Calculated properties

Y₂Ir₆Al intermetallic (C2/m) / MACE-MPA-0 (machine-learned potential) (remark: without LO-TO splitting) / highest zone-center phonon 338 cm-1
IrCoZnGa intermetallic (F4̄3m) / PET-OMat-S (machine-learned potential) (remark: without LO-TO splitting) / highest zone-center phonon 218 cm-1